First-principles data

Within harmonic transition-state theory on rev-vdW-DF2, the reaction Ni(EtCp)* → Ni(cyclo[C(CHCH3)CHCHCHCH])* + H* on Ni/Si-terminated NiSi(010) (axes b < a < c) (remark: this method missed its lab check on barriers; a bond is so stretched that an adsorbate may be little more than its pieces; the barrier may be too low, as DFT didn't follow the whole path) is found to have a log10 of the backward rate constant in s⁻¹ (300 °C, per site at unit coverages) of 4.5. Within harmonic transition-state theory on RPBE//rev-vdW-DF2, the surface reaction CH₃CH₂OH(ad) → CH₂CH₂OH(ad) + H(ad) on ethylbenzene-modified Mo(110) (1.7 molecules nm⁻²) (1.75 nm² cell, PhEt: ethylbenzene) (remark: the search may have missed a lower arrangement of the layer) is found to have a log10 of the backward rate constant in s⁻¹ (300 °C, per site at unit coverages) of 3.3. the reaction H2* → 2 H* on Ir(211) precovered with 1.8 CH2CHCH2 per nm² (1.09 nm² cell) was studied in harmonic transition-state theory on r2SCAN+rVV10//rev-vdW-DF2 (remark: the same calculation in rev-vdW-DF2 missed its lab check on clean surfaces' barriers; the saddle is mainly another motion than the bond's breaking), where its log10 of the backward rate constant in s⁻¹ (300 °C, per site at unit coverages) equals -1.8 and its log10 of the reaction probability per collision from the gas (300 °C, if the layer doesn't block it) equals -1.6. Within harmonic transition-state theory on rev-vdW-DF2, the reaction Ru(cod)(CO)3* + O* → Ru(cyclo[CCH2CH2CHCHCH2CH2CH])(CO)3* + OH* on Ru(0001) (cod: 1,5-cyclooctadiene) (remark: this method missed its lab check on barriers; a ligand is bound by another atom than usual; an adsorbate's ring lies on the surface, and has nearly left its metal; only an estimate, as no saddle converged) is found to have a log10 of the backward rate constant in s⁻¹ (300 °C, per site at unit coverages) of -1.8. Within harmonic transition-state theory on rev-vdW-DF2, the reaction Al(C2H5)2(hfac)* → Al(C2H5)2* + hfac* on Al/Cu-terminated θ-CuAl2(101) (hfac: hexafluoroacetylacetonate) (remark: this method missed its lab check on barriers; the surface itself rearranges; the path may rise further; only an estimate, as no saddle converged) is found to have a log10 of the backward rate constant in s⁻¹ (300 °C, per site at unit coverages) of 8.8. Within harmonic transition-state theory on RPBE//rev-vdW-DF2, *CH₃CH₂I → *CH₂CH₂I + *H on CO*-precovered Rh(111), 9.9 CO* nm⁻² (1.01 nm² cell) is found to have a log10 of the backward rate constant in s⁻¹ (300 °C, per site at unit coverages) of 9.4 and a log10 of the reaction probability per collision from the gas (300 °C, if the layer doesn't block it) of -28.6. Within harmonic transition-state theory on optB88-vdW//rev-vdW-DF2, the reaction AlCl* → Al* + Cl* on Al/Rh-terminated RhAl(110) precovered with 4.9 AlCl per nm² (1.01 nm² cell) (remark: the same calculation in rev-vdW-DF2 missed its lab check on clean surfaces' barriers; an adsorbed state may be short-lived; the barrier may be too high, as the path starts above the reactants' lowest state) is found to have a log10 of the backward rate constant in s⁻¹ (300 °C, per site at unit coverages) of 8.3. Within harmonic transition-state theory on optB88-vdW//rev-vdW-DF2, Si₃H₈* dissociation into SiH₃SiH₂SiH₂* and H* on Si-terminated NbSi₂(101̄2) with 16.9 preadsorbed Nb atoms per nm² (1.53 nm² cell) (remark: the same calculation in rev-vdW-DF2 missed its lab check on clean surfaces' barriers; the surface itself rearranges; the layer rearranges into a lower form than its reference; an adsorbed state may be short-lived; the layer is metastable; no saddle, as the path falls straight to the products; may be too fast, as any rise to the separated fragments isn't counted; a reactant or product has no intact minimum; further bonds break past the saddle) is found to have a log10 of the backward rate constant in s⁻¹ (300 °C, per site at unit coverages) of -8.1. bond scission in MoOCl₃* yielding MoOCl₂* + Cl* on Si-terminated Mo₃Si(110) after adsorption of an additional 17.7 Si atoms nm⁻² (1.35 nm² cell) was studied in harmonic transition-state theory on optB88-vdW//rev-vdW-DF2 (remark: the same calculation in rev-vdW-DF2 missed its lab check on clean surfaces' barriers; the surface itself rearranges; the layer rearranges into a higher form than its reference, and a lower one may exist; the search may have missed a lower arrangement of the layer; only an estimate, as no saddle converged), where its log10 of the backward rate constant in s⁻¹ (300 °C, per site at unit coverages) equals 7.9 and its log10 of the reaction probability per collision from the gas (300 °C) equals 0.0. Within harmonic transition-state theory on RPBE//rev-vdW-DF2, the bond-breaking step that turns adsorbed SiClI₃ into adsorbed SiI₃ plus chlorine adatom on Co/Si-terminated CoSi₂(110) (remark: a lower path, on which other bonds change too, may exist) is found to have a log10 of the backward rate constant in s⁻¹ (300 °C, per site at unit coverages) of 0.5 and a log10 of the reaction probability per collision from the gas (300 °C) of -10.2. Within harmonic transition-state theory on optB88-vdW//rev-vdW-DF2, the reaction Al(C2H5)(Cp)* → Al(C2H5)* + (Cp)* on Al-terminated Ni2Al3(10-11) (remark: the same calculation in rev-vdW-DF2 missed its lab check on barriers; the saddle has no imaginary mode on a rigid slab) is found to have a log10 of the backward rate constant in s⁻¹ (300 °C, per site at unit coverages) of 6.9. Within harmonic transition-state theory on rev-vdW-DF2, the reaction SiN(CH3)2* → N(CH3)2* + Si* on Ru/Si-terminated CsCl-type RuSi(110) precovered with 6.2 C per nm² (0.97 nm² cell) (remark: this method missed its lab check on clean surfaces' barriers; the surface itself rearranges; the saddle has no imaginary mode on a rigid slab; the layer rearranges into a higher form than its reference, and a lower one may exist; may include a further rebuilding of the surface; the barrier may be too low, as DFT didn't follow the whole path; the saddle is mainly another motion than the bond's breaking) is found to have a log10 of the backward rate constant in s⁻¹ (300 °C, per site at unit coverages) of -1.2. Within harmonic transition-state theory on RPBE//rev-vdW-DF2, the reaction TaH2(NH3)Cp2* → TaH2(NH2)Cp2* + H* on N-terminated ε-TaN(10-11) (remark: the saddle is mainly another motion than the bond's breaking) is found to have a log10 of the backward rate constant in s⁻¹ (300 °C, per site at unit coverages) of -7.7.